gas-phase electron–MoCl3(NH2) collision process yielding the MoCl2(NH2)⁺ fragment ion, a neutral Cl atom and 2 free electrons / r²SCAN-D4//ωB97X-D3(BJ) (remark: not checked against measurements) / thermochemical threshold at 0 K 11.66 eV